oxygen vacancy (V_O) in amorphous InGaZnO₄ quenched at 270 K/ps, sample average by r²SCAN + transition-state theory (remark: a learned potential made the glass; not checked against measurements) → log10 of the defect diffusivity in cm²/s, charge +2, 100 °C -20.0, log10 of the defect diffusivity in cm²/s, charge +2, 200 °C -16.1, log10 of the defect diffusivity in cm²/s, charge +2, 300 °C -13.5, log10 of the defect diffusivity in cm²/s, charge +2, 400 °C -11.7